HSE06 gives a two-dimensional crystal of Co3NiO8 in R-3m (1 layer) a largest atomic spin magnetic moment of 1.087 μ_B. PET-MAD-S 1.6+D3(BJ) (machine-learned potential) gives BaSrIn2Al2Te8 in P422 a transverse acoustic velocity v_T in polycrystalline form of 1.712 km/s and a Debye characteristic temperature from elastic data of 172.0 K.